Computed values

formula & symmetry & system & functional & remark & top zone-centre optical mode [cm^-1] \\
\hline
Zr2VFe3 & R-3m, No. 166 & at 16 gigapascals & PBEsol & without LO-TO splitting & 381 \\